Simulation summary

hexagonal trivanadium tetrasulfide [P6_3/m] by DFT-r2SCAN → ρ_calc 3.62 g/cc, formation energy with respect to competing phases 47 meV atom⁻¹, cohesive energy per atom 4.95 eV per atom, density of states at the Fermi level 0.15 per eV per atom
(211) tetragonal ordered FeGa0.25Al0.75 surface [I4/mmm] by DFT-r2SCAN → surface energy per unit area 1.92 J m⁻²
(100) tetragonal Y2SnSe surface [I4_1/amd] by DFT-r2SCAN → adsorption energy of intact H2 (r²SCAN) -0.20 eV
monoclinic Ba2SnTe3 [C2/c] by r2SCAN, harmonic → lowest zone-centre optical mode frequency calculated with r2SCAN (negative if imaginary) -23 cm⁻¹, highest Γ-point phonon frequency without LO-TO splitting (r2SCAN) 121 cm⁻¹, minimum r2SCAN phonon frequency at cell-doubling zone-boundary points (negative if imaginary) -25 cm⁻¹, phonon ω_min (r2SCAN, negative if imaginary, else 0) -25 cm⁻¹, highest frequency in the r²SCAN phonon dispersion 145 cm⁻¹
Sr3W2O9 [C2/c] by DFT-r2SCAN → r2SCAN electronic dielectric constant 4.23
tetragonal LiCuIn2Te4 [I-4] by HSEsol → ΔE_f -0.56 eV per atom
monoclinic NiGa15Bi8P8 [C2] by DFT-HSE06 → computed VBM–CBM gap 0.00 eV
orthorhombic silicon monotelluride [Cmc2_1] by optB86b-vdW → atomic volume 28.2 Å³ per atom
rhombohedral MoPd4 [R-3m] by DFT-r2SCAN → ΔE_f -0.02 eV per atom
monoclinic AlWO4 [C2/m] by r2SCAN+U → G 153 GPa, Young's modulus (Y) 385 GPa
orthorhombic LaInSe3 [Pnma] by r2SCAN+rVV10 → magnetization M 0.00 μB/atom
alpha-trimagnesium dibismuthide [P-3m1] by DFT-r2SCAN → ρ_calc 5.84 g/cc, formation energy with respect to competing phases 7 meV atom⁻¹, cohesive energy per atom 2.26 eV per atom [lab value: density = 5.945 g/cm³ (298 K)]
Y6CoBi2 [P-62m] by DFT-r2SCAN → maximum magnetic moment on an individual atom 1.34 Bohr magnetons, magnetization 0.16 T, magnitude of the spin polarisation of the Fermi-level density of states 35 %, lowest energy among non-FM spin configurations, referenced to FM 21 meV per magnetic atom
rhombohedral YScO2 [R-3m] by r2SCAN+rVV10 → equilibrium crystal shape (ECS) elongation 1.25, ECS flatness 1, fractional area of the dominant set of symmetry-equivalent faces on the Wulff polyhedron 69 %, weighted surface energy of the Wulff shape 1.155 J m⁻², 5 nm particle formation energy -3.041 eV per atom, degree of sphericity of the equilibrium crystal habit 0.89
G-phase Nb6Co16Ge7 by DFT-r2SCAN → energy cost of the most favourable interchange of two atoms of different species 1.61 eV
hexagonal BiPd2Te2 [P6_3/mmc] by r2SCAN+rVV10 → G 22 GPa, Young's modulus (Y) 58 GPa
(101) tetragonal iron monoaluminide surface [P4/mmm] by DFT-r2SCAN → surface energy per unit area 1.80 J m⁻²
tetragonal AgZn2InS4 [I-42m], neutral V_S, S-rich chemical potentials by r2SCAN+rVV10 → energy of formation 2.55 eV
monoclinic CsZn4(BO3)3 [P2/c] by DFT-r2SCAN → ΔE_f -2.14 eV per atom
(110) tetragonal MnCo2Ga3 surface [P4/mmm] by DFT-r2SCAN → surface energy per unit area 1.47 J m⁻²
rhombohedral Tb4HgS2 [R-3m] by DFT-r2SCAN → G 31 GPa, Young's modulus (Y) 82 GPa
pyrochlore Lu2V2O7, bands: r2scan by DFT-r2SCAN → frontier d-band width W 1.36 eV, largest hopping integral in the frontier d bands 0.188 eV, variation in orbital energy among the frontier d orbitals 0.31 eV
(10-10) hexagonal CaNd5In3 surface [P-62m] by DFT-r2SCAN (remark: on the CaNdIn side of (10−10), O next to Ca and Nd, H to Ca, In and Nd) → H2O dissociated-state energy with the fragments next to each other (r2SCAN meta-GGA) -3.27 eV
(0001) trigonal Ir2Cu surface [P-3m1] by the study of adsorption in BEEF-vdW (on RPBE's structures) → Bayesian error estimate σ for the adsorption energy of oxygen (BEEF-vdW) 0.23 eV, Bayesian error estimate for the CO adsorption energy (BEEF-vdW) 0.12 eV, σ_BEEF-vdW(ΔE_ads(O) − ΔE_ads(CO)) 0.26 eV